Calculations on As on the Ge site (4-fold site) in Ti2IrGe2 (C2/m, No. 12) (site fraction 1/12) with r2SCAN yield a mean density of states in a window of roughly ±0.4 eV centred on E_F of 0.585 states/eV per atom.